First-principles data

Q: What does HSE06 give for La2SeS3 (space group Pc)?
A: The energy of mixing from LaSe2 and LaS2 in the P21/c structure is 3.190 meV/atom.